CaMgMo2O8 (P422, No. 89) / WC / ΔHf -2.54 eV/atom
Cs2Ni3S4 (P63/mmc, No. 194), selenium replacing sulfur (SeS) (site 1 of 2), 1 out of 16 / PBEsol / energy of substitution 0.36 eV
La3Al4Si6 (P-3m1, No. 164), neutral aluminum vacancy defect (VAl) (site 1 of 2), 52-atom supercell, referenced to the pure elements / PBEsol (remark: doubtful) / formation enthalpy 1.42 eV
CuHg2InSe4 (Cm, No. 8), (010)-oriented surface, 6.3 Å thick film / r2SCAN / electron affinity χ 4.25 eV
KAuS3 (C2/c, No. 15), (001)-oriented surface, 10.3 Å thick film / r²SCAN+D3(BJ)-ATM / surface energy γ 0.20 J/m²
Mg2InBi (Pmmn, No. 59) / SOGGA / computed bandgap energy 0.00 eV
Ge2Si3 (I41), neutral Si vacancy (next to 2 Ge and 2 Si), 40-atom cell, Ge-rich / r2SCAN / formation enthalpy 3.52 eV
Pt5NiAs (Pmmm, No. 47), zinc replacing arsenic (ZnAs), 1 out of 4 / HSE06 (remark: doubtful: the run may have ended in a false, metastable or unconverged electronic or spin state) / energy of substitution 0.22 eV